Calculated properties

| Crystal | Symmetry | Case | Method | Remark | Result | experiment |
|---|---|---|---|---|---|---|
| Rh2Si | Pnma | (102) surface, outer planes as cut: Rh/Rh/Rh/Rh at depths of 0.0/0.1/0.3/0.7 Å, axes: 5.5 × 3.9 × 7.4 Å | rev-vdW-DF2 | not checked against measurements | workfunction 4.87 eV | - |
| reaction SiCH3* + H* → CH4* + Si* on Mo(110) | - | - | rev-vdW-DF2 | not checked against measurements | reaction energy at infinite separation of the adsorbed species 0.77 eV | - |
| gas-phase reaction MoO2Cl2(NCMe) → MoO2Cl2 + MeCN | - | NCMe: acetonitrile | a collision-limit estimate on ωB97M-V//PBE0-D3(BJ) | not checked against measurements; at the collision or kT/h limit | upper-limit estimate of log10(k∞ / s⁻¹) at T = 200 °C 13.0 | - |
| Rh(Me-amd)(CO) adsorbed on Si-terminated MnP-type RhSi(011) (axes b < a < c) | - | Me-amd: N,N'-dimethylacetamidinate | RPBE//rev-vdW-DF2 | the same calculation in rev-vdW-DF2 missed its lab check | ΔE_form, energy zero set by solid Rh and CH4, NH3, H2O and H2 gases 6.18 eV | - |
| Si(100)(2×1)-Cl, one Cl atop each dimer atom | - | etch step (*Si)2(*SiCl)Si• + SF4(g) → (*Si)2(*SiCl)SiF + SF3(g) (the dangling bond taking F from SF4), 1.18 nm² cell | rev-vdW-DF2//r2SCAN+rVV10 | r2SCAN+rVV10 missed its lab check on barriers; its electronic state is in doubt; semilocal DFT tends to lower or remove radicals' barriers | intrinsic activation energy (relative to the adsorbed reactant) 0.14 eV; transition-state energy vs. reactants at infinite separation -0.18 eV; transition-state energy relative to the adsorbed products 1.69 eV; largest cumulative energy rise from any state to a later one on the reaction and desorption pathway 0.20 eV | - |
| rearranged form of fluorinated monoclinic ZrO2(-111), with F, after replacing 0.8 O per nm² by 2 F each | - | removal of one surface atom as ZrF4(g), 1.33 nm² cell | HSE06//r2SCAN+rVV10 | not checked against measurements; a rebuilt layer, which a real surface needn't reach; an upper bound | lowest-energy removal cost among the sites examined, any ligands taken off the surface 1.70 eV | - |
| gaseous LaCp2(NCO) | - | - | PBE0-D3(BJ) | - | shortest La–C bond distance between the central atom and a ligand 2.791 Å; d_max(La-C), center to ligand 2.799 Å; La-N bond distance, center to ligand 2.331 Å; partial charge on the central La from IAO population analysis 1.25 e; q_Bader(La), central atom 1.99 e | - |
| a free-standing (001) film of 6 cation layers cut from polar orthorhombic (Pca21) Hf0.5Zr0.5O2 | - | polar axis c, Hf and Zr in alternate planes, with 2 × (F⁻ added on the positive face and O replaced by F on the negative face) per 26 Å² cell, faces named by its polarization as cut | HSE06 on r2SCAN+rVV10 geometries | not checked against measurements | energy of the parent bulk crystal relative to the bulk monoclinic (P21/c) phase 67.1 meV per cation | - |
| Ru (ruthenium) | P63/mmc | (10-10) surface, 16.4 Å slab, relaxed in the 1×1 cell, cut between atomic planes 1.56 Å apart | r2SCAN | r2SCAN probably overstates the clean faces' magnetism | workfunction 4.75 eV | Ru (hcp, P63/mmc): work function 5.14 eV (single crystal, (10-10) face) |
| antimony-doped Si3Ge (P-4m2) containing 3.8×10²⁰ cm⁻³ of substitutional Sb_Ge (3.12% of that sublattice) | - | ordered alloy, periodic array of neutral dopants, at the undoped r2SCAN lattice, no spin-orbit coupling | LAK on r2SCAN geometries | the same calculation in HSE06 missed its lab check; the sampled k-points may miss some valleys | EF − EV 1.154 eV; m*_opt (electrons) 0.439 m₀; ħω_p 1.09 eV | - |
| InGaZnO4 (amorphous, low density, 4.75 g/cm³) | - | O atom (bonded to 2 In and 1 Ga at 1.81 to 2.12 Å), defect-free, quenched sample 8 | LAK on r2SCAN geometries | such values missed their lab check; a learned potential made the glass | NQCC C_Q for ¹⁷O 4.23 MHz | - |
| amorphous oxide with a metal composition of In:Ga:Zn = 4:2:3 | - | In atom (neighbours O at 2.16, 2.17, 2.20, 2.25 and 2.26 Å; H at 1.86 Å; nearest metal In at 3.16 Å; 1.86 Å from the defect) at interstitial H (charge -1; as H on metal; nearest metals In at 1.9 Å, In at 2.1 Å, In at 3.0 Å, Zn at 3.3 Å and Ga at 3.6 Å) | HSE06 ΔSCF on r2SCAN geometries | not checked against measurements; a learned potential made the glass; usually not the lowest form at this charge; without the cell's charged background, about 0.2 eV higher per unit of positive charge | In 3d XPS binding energy shift vs. the mean over In atoms in the defect-free film -0.46 eV | - |
| amorphous Si3N4 with 4.3×10¹⁴ cm⁻² NH2 and 4.3×10¹⁴ cm⁻² NH | - | reaction [C6H5S]* + MoO2Cl2 → Cl* + [C6H5S]MoO2Cl at a full inhibitor layer of benzenethiol (bound by PhSH + NH2* → C6H5S* + NH3; 3.4 per nm²), less one molecule per cell,, 1.16 nm² cell, gas at 10 Pa | transition-state theory on optB88-vdW//r2SCAN+rVV10 | not checked against measurements; its edge-sharing tetrahedra may be unusually reactive; one patch of a glass that a learned potential made; the slab has a lower form; with estimated vibrations | log k (base 10, k in s⁻¹) for the surface reaction from the adsorbed state at 400 °C -2.4 | - |
| amorphous SiO2 with 4.1 OH/nm² | - | MoO2Cl2 adsorbed on a full inhibitor layer of 1,3-dimethylimidazol-2-ylidene (bound by IMe + H* → C5H9N2*; 0.7 per nm²), 1.45 nm² cell | HSE06-D3(BJ)//r2SCAN+rVV10 | not checked against measurements; includes a rearrangement of the surface; one patch of a glass that a learned potential made; the slab has a lower form | molecular E_ads, negative for exothermic adsorption -1.56 eV | - |
| gas-phase ligand substitution of TaI5 with SiH3N(CH3)2, giving Ta(N(CH3)2)I4 and releasing SiH3I | - | - | transition-state theory with Eckart tunneling on ωB97M-V//ωB97X-D3(BJ) | not checked against measurements | decadic logarithm of the fraction of reactive collisions in the infinite-pressure limit at 100 °C -12.1; decadic logarithm of the fraction of reactive collisions in the infinite-pressure limit at 200 °C -11.1; decadic logarithm of the fraction of reactive collisions in the infinite-pressure limit at 300 °C -10.4; decadic logarithm of the fraction of reactive collisions in the infinite-pressure limit at 400 °C -9.9 | - |
| reaction of [WO2F2(OH)(H2O)]⁻ with HF in water to give [WO2F3(H2O)]⁻ and H2O | - | - | ωB97M-V/SMD//B3LYP-D4 with no outer waters | not checked against measurements, and ωB97M-V/SMD's mean absolute error on binding constants is 8.1 log units | base-10 logarithm of the equilibrium constant at 25 °C 6.6; ΔrG° at 25 °C -37.9 kJ/mol | - |
| aqueous cleavage of the B-N bond of B(OH)2-NHB(NH2)2 (a cluster model of boron nitride) by OH⁻ | - | 3 further explicit waters, etchant at 1 mol/L, associative path | ωB97M-V/SMD//B3LYP-D4 | this method missed its lab check; the change with temperature is unreliable | activation free energy at 80 °C (largest rise from the reactants or any earlier minimum) 74.3 kJ/mol; log10 of the reaction rate per bond in 1/s from the Eyring equation at 80 °C with 1 M etchant 1.9 | - |
| ZrPtSi | Pnma | r2SCAN structure, axes b < a < c | HSE06 + Boltzmann transport with a constant mean free path | the same calculation in r2SCAN missed its lab check; its Fermi surface is small, so slight doping could change this greatly; the mean Hall coefficient's sign depends on the scattering that is assumed | weak-field ordinary Hall coefficient at 295 K with the magnetic field along the a axis -185 ×10⁻¹⁰ m³/C; low-field Hall coefficient R0 for H ∥ b at T = 295 K 66.5 ×10⁻¹⁰ m³/C; ordinary Hall resistivity per unit field ρH/B at 295 K for weak B along c (negative for electron-like conduction) 99.2 ×10⁻¹⁰ m³/C; directionally averaged low-field Hall coefficient R0 at T = 295 K -6.40 ×10⁻¹⁰ m³/C | - |
| the gas-phase dissociation VOCl2 → VCl2 + O | - | - | B2GP-PLYP-D3(BJ)//ωB97X-D3(BJ) | not checked against measurements | bond strength (BDE, 0 K) 6.16 eV | - |
| TiN (100), bare | - | 3-hexyne adsorbed, 1.16 nm² cell | transition-state theory on optB88-vdW//r2SCAN+rVV10 | not checked against measurements | Arrhenius activation energy of molecular desorption at 250 °C 0.91 eV; log10 of the first-order rate constant for molecular desorption in s⁻¹ at 150 °C 7.0; log10 of the first-order rate constant for molecular desorption in s⁻¹ at 250 °C 9.1; log10 of the first-order rate constant for molecular desorption in s⁻¹ at 350 °C 10.5; log10 of the first-order rate constant for molecular desorption in s⁻¹ at 450 °C 11.5 | - |
| gas-phase reaction Al(SiCl3)Cl2 → AlCl2 + SiCl3 | - | - | ωB97M-V//PBE0-D3(BJ) | not checked against measurements | enthalpy of bond dissociation at 298 K 295.8 kJ/mol; ΔG (298 K, 1 bar) 248 kJ/mol; ΔG (500 K, 1 bar) 213 kJ/mol; ΔG (700 K, 1 bar) 178 kJ/mol | - |
| hydroxylated hexagonal La2O3(0001), with 10.0 OH per nm² | - | C atom (in C2H5S; bonded to 2 H, C and S) of reacted EtSH (split into C2H5S (on La) and H (on O)), coverage 0.83 per nm² | r2SCAN on r2SCAN+rVV10 geometries | one of several forms of this termination; the surface is metastable, as it has a lower form; other products may be lower; a little less sure, as it converged slowly | final-state partial charge on C from Bader analysis, including the charge of the core hole -1.08 e; core-hole-induced increase in the adsorbate's Bader electron count (overestimates CT) 0.15 | - |
| diffusion of the Ni vacancy along the coincidence interface of NiAl(110) with Ru(0001) | - | matched at 8:15 surface cells, rotated by 30°, Ru strained by -0.2% and -2.2% | RPBE | the same calculation in r2SCAN missed its lab check; an idealized interface; may depend on the cell's width | migration barrier along [1-10] 1.47 eV; lowest-direction migration energy relative to bulk -0.91 eV; migration barrier in the easiest direction minus the bulk's, plus the segregation energy -1.26 eV | - |
| gas-phase dissociative ionization e⁻ + Zr(OMe)4(CO) → Zr(OMe)3(CO) + OCH3⁺ (rearranged) + 2 e⁻ | - | - | PBE0-D3(BJ)//ωB97X-D3(BJ) | not checked against measurements | thermodynamic threshold energy at 0 K 11.38 eV | - |
| interstitial Al atom in Si-rich hydrogenated amorphous silicon nitride (a-SiN:H) containing 13 at.% H | - | charge +1, Fermi level at mid-gap, mean over cells' lowest sites | PBEsol on r2SCAN geometries | not checked against measurements; the glass is a bond-switching model | E_sol (ref. bulk Al) 0.35 eV; solution energy relative to an isolated Al atom -3.46 eV | - |
| monoclinic β-Ga2O3 (C2/m) with 4.17% of the Ga atoms replaced by Ge (1.6×10²¹ cm⁻³) | - | periodic array of neutral dopants, site beside 4 O, at the undoped r2SCAN lattice, site symmetry m, no spin-orbit coupling | TASK on r2SCAN geometries | not checked against measurements; another form is close in energy, and other methods may prefer it | VBM shift upon doping, with host-core alignment -0.053 eV; unfolded weight at the valence band edge Ev 97 %; projection of the VBM state onto Ge 0.1 %; ΔE_CBM (doped minus undoped, host cores aligned) -0.220 eV; CBM spectral weight 97 %; Ge character of the CBM 4.9 % | - |
| α-Ga2O3 | R-3c | Ti on Ga's site, charge +1, no free-carrier scattering, 1e20 defects/cm³, averaged over directions | HSE06 (partly with r2SCAN force constants) + T-matrix and Boltzmann transport | the same calculation in r2SCAN missed its lab check on dopants that give free carriers; the defect's scattering is probably a little low | LTC at 300 K with the defect modelled solely by changes in interatomic force constants 14.3 W/(m·K) | - |
| pair of neutral Si and As atoms in vacuum | - | lowest electronic state found, head-on collision, by centre-of-mass energy | scalar-relativistic LDA | not checked against measurements | r_min at 1000 eV 0.4857 Å; r_min at 3000 eV 0.3211 Å | - |
| ZnO (hexagonal, P63mc) with 6.25% Hf occupancy on the Zn site (2.6×10²¹ cm⁻³) | - | periodic array of neutral dopants, at the undoped r2SCAN lattice, no spin-orbit coupling | HSE06 on r2SCAN geometries | this method missed its lab check | theoretical Δ(EC − EV) on doping for the host-like band edges -0.571 eV | - |
| Li2RhAl | F-43m | r2SCAN structure | PBEsol + Boltzmann transport with a constant relaxation time | the same calculation in r2SCAN missed its lab check on Hall coefficients for a constant mean free path; the mean Hall coefficient's sign depends on the scattering that is assumed | ordinary RH at 295 K (low-field limit, negative if electron-like) 0.129 ×10⁻¹⁰ m³/C | - |
| gaseous AlH(OMe) | - | name: hydrido(methoxo)aluminium | B2GP-PLYP-D3(BJ)//ωB97X-D3(BJ) | not checked against measurements | first vertical ionization energy 7.68 eV; adiabatic IP 6.77 eV; VEA 0.66 eV; adiabatic electron affinity (EA_a) 1.01 eV; E(neutral) − E(anion) at the anion's equilibrium geometry 1.36 eV | - |
| SiO2 on Si0.75Ge0.25(001) strained to Si | - | Si dangling bond (backed by two Si and one Ge, a model of the Pb1 centre) (charge 0; spin moment 1 μB; 1.0 Å into the Si0.75Ge0.25 from the interface; nearest its centre are Si at 0.0 Å, Si at 2.3 Å and Si at 2.3 Å) in a stack | PBEsol on HSE06 geometries | atoms' shifts narrowly missed their lab check; one small model of the interface; the alloy is an ordered stand-in | mean initial-state Si 2p core-electron binding energy shift (ΔCEBE) induced by the defect on 2 atoms lying 4.0 Å from its centre 0.00 eV | - |